Q: What does PBE0-D3(BJ) on r²SCAN+rVV10 geometries give for the reaction Si-O + HF → Si-F + H-O of one molecule with one Si-O bond in amorphous SiO2 with one OH group per six Si atoms (Si36O75H6 model) (one bond selected for low E_product, r = 1.62 Å, θ(Si–O–Si) = 138°, nearest neighbors of attacked Si: 4 O, of leaving O: 2 Si) (remark: barely checked against measurements; the glass is a bond-switching model; probably about 0.2 eV too low, to judge by coupled cluster on molecules)?
A: The E_TS (vs. free gas + empty glass) is 0.92 eV and the ΔE‡ relative to the molecule's lowest minimum beside the bond is 1.39 eV.

Task: estimate the rev-vdW-DF2//r²SCAN+rVV10 result for the reaction O-[C5H13O2Si]* + HfCl4 → O-HfCl3* + [C5H13O2Si]Cl at a full inhibitor layer of trimethoxy(propyl)silane (bound by Si(nPr)(OMe)3 + H* → SiC5H13O2* + CH4O; 2.8 per nm²) on amorphous SiO2 with 4.1×10¹⁴ OH/cm² (1.45 nm² of surface per supercell) (remark: not checked against measurements; one patch of a glass that a learned potential made; the slab has a lower form).
Answer: E_TS − E(separated reactants) 2.01 eV, activation energy E_a referenced to the adsorbed state 2.79 eV and ΔE_rxn (separated reactants → separated products) -0.09 eV

Task: estimate the optB88-vdW//r²SCAN+rVV10 result for the reaction [C4H10O3P]* + HfCp(NMe2)3 → NMe2* + [C4H10O3P]Hf(C5H5)(NMe2)2* (HfCp(NMe2)3 = (cyclopentadienyl)tris(dimethylamido)hafnium) at a full inhibitor layer of butylphosphonic acid (bound by BuPO3H2 → PC4H10O3* + ½ H2; 5.4 per nm²) on clean Cu(111) (1.48 nm² of surface per supercell) (remark: not checked against measurements; a higher saddle may lie on the way; a surface atom is drawn up, over an unknown barrier; an inhibitor lifts off the surface, over an unknown barrier; from a constrained structure, not a true saddle; the true top may be higher).
Answer: E_TS − E(separated reactants) 0.01 eV and activation energy E_a referenced to the adsorbed state 0.79 eV

Q: What does rev-vdW-DF2//r²SCAN+rVV10 give for the reaction HfCl4 → HfCl3* + Cl* at a full inhibitor layer of 3-hexyne (bound by hexyne → C6H9* + ½ H2; 2.8 per nm²), less one molecule per cell, on clean TiN (100) facet (1.78 nm² of surface per supercell) (remark: not checked against measurements; its electronic state is in doubt)?
A: The E_TS − E(separated reactants) is -0.75 eV, the activation energy E_a referenced to the adsorbed state is 0.88 eV, the inhibitor-induced shift in transition-state energy (inhibited minus uninhibited surface, each at its best site) is 0.91 eV and the reaction energy to the adsorbed products, relative to the separated reactants is -0.80 eV.

Q: What does optB88-vdW//r²SCAN+rVV10 give for the reaction [C5H7O2]* + Mo(C6H6)2 → [C5H7O2]Mo(C6H6)* + C6H6 at a full inhibitor layer of acetylacetone (enol) (bound by Hacac → C5H7O2* + ½ H2; 2.7 per nm²) on clean W(110) (1.48 nm² of surface per supercell) (remark: not checked against measurements; a structure isn't fully relaxed; from a constrained structure, not a true saddle)?
A: The E_TS − E(separated reactants) is 1.39 eV.

Q: What does rev-vdW-DF2//r²SCAN+rVV10 give for the reaction Ru(PhEt)(Et-chd) → Ru(PhEt)* + Et-chd (Ru(PhEt)(Et-chd) = (1-ethyl-1,4-cyclohexadiene)(ethylbenzene)ruthenium) on amorphous HfO2 with 6.7×10¹⁴ OH/cm² (1.19 nm² of surface per supercell) (remark: r2SCAN+rVV10 missed its lab check on barriers; a higher saddle may lie on the way; a lower path may exist; a structure isn't fully relaxed; one patch of a glass that a learned potential made; the saddle may be that of another motion)?
A: The E_TS − E(separated reactants) is 1.53 eV.

Task: estimate the r²SCAN+rVV10 result for the reaction Ru(tmm)(CO)3 → C7H5O3Ru* + H* (by C-H scission; Ru(tmm)(CO)3 = tricarbonyl(trimethylenemethane)ruthenium) at a full inhibitor layer of 3-hexyne (bound by hexyne → C6H9* + ½ H2; 3.2 per nm²) on bare Ru(0001) (1.57 nm² cell) (remark: not checked against measurements; the inhibitors move aside, over an unknown barrier).
Answer: E_TS − E(separated reactants) 1.45 eV, activation energy E_a referenced to the adsorbed state 1.91 eV, inhibitor-induced shift in transition-state energy (inhibited minus uninhibited surface, each at its best site) 5.08 eV and reaction energy to the adsorbed products, relative to the separated reactants 0.57 eV

Q: What does ωB97M-V//r²SCAN+rVV10 give for the reaction O-H* + WF6 → O-WF5* + HF at a full inhibitor layer of acetic acid (bound by AcOH + OH* → C2H3O2* + H2O; 5.4 per nm²) on amorphous Al2O3 with 7.2 OH per nm² (1.11 nm² cell) (remark: not checked against measurements; an unconfirmed saddle; one patch of a glass that a learned potential made; the reference layer relaxed to a lower form; the slab has a lower form)?
A: The E_TS − E(separated reactants) is 2.08 eV, the activation energy E_a referenced to the adsorbed state is 2.58 eV and the inhibitor-induced shift in transition-state energy (inhibited minus uninhibited surface, each at its best site) is 2.74 eV.

Task: estimate the rev-vdW-DF2//r²SCAN+rVV10 result for the reaction O-[C6H11]* + HfCl4 → O-HfCl3* + [C6H11]Cl at a full inhibitor layer of 3-hexyne (bound by hexyne + H* → C6H11*; 2.7 per nm²) on amorphous TiO2 with 4.1 OH per nm² (1.46 nm² cell) (remark: not checked against measurements; an unconfirmed saddle; one patch of a glass that a learned potential made).
Answer: E_TS − E(separated reactants) 0.39 eV and activation energy E_a referenced to the adsorbed state 1.97 eV

Task: estimate the rev-vdW-DF2//r²SCAN+rVV10 result for the reaction Ru(tmm)(CO)3 → C7H5O3Ru* + H* (by C-H scission; Ru(tmm)(CO)3 = tricarbonyl(trimethylenemethane)ruthenium) at a full inhibitor layer of (dimethylamino)trimethylsilane (bound by SiMe3(NMe2) → SiC5H14N* + ½ H2; 2.0 per nm²) on clean Mo(110) (1.54 nm² of surface per supercell) (remark: not checked against measurements; the top may be a constrained point on the way into the layer).
Answer: E_TS − E(separated reactants) 0.35 eV and inhibitor-induced shift in transition-state energy (inhibited minus uninhibited surface, each at its best site) 4.96 eV

Q: What does rev-vdW-DF2 on r²SCAN+rVV10 geometries give for the reaction Si-O + H2O → Si-OH + H-O of one molecule with one Si-O bond in PSG with a 1:8 P:Si atomic ratio (modeled as Si32P4O74) (at one 1.65 Å bond selected for low product energy, attacked Si coordinated by 4 O, leaving O by 1 P and 1 Si, Si–O–P angle 130°) (remark: barely checked against measurements; the glass is a bond-switching model; probably about 0.2 eV too low, to judge by coupled cluster on molecules)?
A: The E_TS (vs. free gas + empty glass) is 0.59 eV and the ΔE‡ relative to the molecule's lowest minimum beside the bond is 0.80 eV.

Q: What does r²SCAN on r²SCAN+rVV10 geometries give for the reaction Si-N + H2O → Si-OH + H-N of one molecule with one Si-N bond in amorphous SiBCN (hydrogen content 8 at.%, cell composition Si28B24N54C8H10) (lowest identified by screening such bonds) (remark: barely checked against measurements; the glass is a bond-switching model; this glass's gap and easiest reactions may be those of defects; probably about 0.2 eV too low, to judge by coupled cluster on molecules; the molecule may have easier ways to react)?
A: The E_TS (vs. free gas + empty glass) is -0.44 eV.

Q: What does r²SCAN+rVV10 give for the reaction [C6H5N]H* + MoCl5 → [C6H5N]MoCl4* + HCl at a full inhibitor layer of aniline (bound by aniline + OH* → C6H6N* + H2O; 3.6 per nm²) on wz-CoO(0001) with 5.7 bridging OH nm⁻², as a model of the native oxide on cobalt (1.40 nm² of surface per supercell) (remark: not checked against measurements; from a constrained structure, not a true saddle; its electronic state is in doubt)?
A: The E_TS − E(separated reactants) is -1.26 eV.

Task: estimate the HSE06-D3(BJ)//r²SCAN+rVV10 result for the reaction O-[C3H9Si]* + MoO2Cl2 → O-MoOCl2(O[C3H9Si])* at a full inhibitor layer of (dimethylamino)trimethylsilane (bound by SiMe3(NMe2) + H* → SiC3H9* + C2H7N; 2.5 per nm²), less one molecule per cell, on amorphous Si2N2O slab bearing NH2 (1.7 nm⁻²), OH (3.4 nm⁻²) and NH (3.4 nm⁻²) (1.18 nm² of surface per supercell) (remark: not checked against measurements; an unconfirmed saddle; its edge-sharing tetrahedra may be unusually reactive; one patch of a glass that a learned potential made; the slab has a lower form).
Answer: E_TS − E(separated reactants) 1.04 eV and activation energy E_a referenced to the adsorbed state 2.31 eV

Task: estimate the r²SCAN on r²SCAN+rVV10 geometries result for the reaction P-O + H2O → P-OH + H-O of one molecule with one P-O bond in B- and P-doped silica glass with B:P:Si = 3:2:14 (simulated as Si28B6P4O75) (one scissile bond (1.57 Å, chosen for a low TS), attacked P center bound to 4 O, leaving-group O to 1 P and 1 Si at 128° to the scissile bond) (remark: barely checked against measurements; the glass is a bond-switching model; probably about 0.2 eV too low, to judge by coupled cluster on molecules; the highest of 2 saddles; the H passes by way of another atom; a higher saddle may lie on the way).
Answer: E_TS (vs. free gas + empty glass) 0.97 eV and ΔE‡ relative to the molecule's lowest minimum beside the bond 1.33 eV

Q: What does ωB97M-V//r²SCAN+rVV10 give for the reaction N-H* + Ru(tmm)(CO)3 → N-Ru(CO)3(tmm·H)* (Ru(tmm)(CO)3 = tricarbonyl(trimethylenemethane)ruthenium) at a full inhibitor layer of methanesulfonic acid (bound by MeSO3H + NH2* → CH3SO3* + NH3; 3.4 per nm²) on amorphous Si3N4 with surface densities of 4.3 NH2 and 4.3 NH per nm² (1.16 nm² of surface per supercell) (remark: not checked against measurements; a higher saddle may lie on the way; from a constrained structure, not a true saddle; its edge-sharing tetrahedra may be unusually reactive; one patch of a glass that a learned potential made; the slab has a lower form; the true top may be higher)?
A: The E_TS − E(separated reactants) is 2.25 eV, the activation energy E_a referenced to the adsorbed state is 2.99 eV and the inhibitor-induced shift in transition-state energy (inhibited minus uninhibited surface, each at its best site) is 1.70 eV.